BaAlAsPO8 [P3m1, no. 156]
functional: optB88-vdW
computed band gap E_g: 0.00 eV